{"formula": "Sc2RuCu", "sg": "P4/mmm, tetragonal", "xc": "DFT-r2SCAN", "electrons per atom (filled shells, Sc 3d)": 1.9, "band centre from the Fermi level (filled shells, Sc 3d) [eV]": -2.06, "electrons per atom (filled shells, Ru 4d)": 7.6, "band centre from the Fermi level (filled shells, Ru 4d) [eV]": -2.12, "electrons per atom (filled shells, Cu 3d)": 9.7, "band centre from the Fermi level (filled shells, Cu 3d) [eV]": -3.34}
{"formula": "Sc3MgAg2", "sg": "P4/mmm", "xc": "DFT-r2SCAN", "reflectance (450 nm) [%]": 41, "reflectance (550 nm) [%]": 46, "reflectance (633 nm) [%]": 52, "reflectance (650 nm) [%]": 53}
{"formula": "CaRhSiN", "sg": "P4/nmm, tetragonal", "xc": "DFT-r2SCAN", "formation energy [eV/atom]": -1.19}
{"formula": "Fe6NiPt", "sg": "Cmmm", "xc": "DFT-r2SCAN", "formation energy [eV/atom]": -0.10}
{"formula": "PbTiF5", "sg": "C2/c", "xc": "r2SCAN+U", "distance to the next valence band of its spin [eV]": 2.75}
{"formula": "Sr(IO3)2·H2O", "sg": "C2/c, monoclinic", "xc": "r2SCAN shifted to the HSE06 gap", "refractive index at 589 nm (along b)": 1.85, "refractive index at 589 nm (at 23° from a)": 1.89, "refractive index at 589 nm (at 66° from c)": 1.98}
{"formula": "PuBrF6", "sg": "C2/m, monoclinic", "xc": "r2SCAN+rVV10", "electrons per atom (filled shells, F 2p)": 5.3, "band centre from the valence band top (filled shells, F 2p) [eV]": -3.78}
{"formula": "ZrCo3B2", "sg": "P6/mmm, hexagonal", "xc": "DFT-r2SCAN", "mean Bader charge (Zr) [e]": 1.73, "mean Bader charge (Co) [e]": -0.28, "mean Bader charge (B) [e]": -0.45}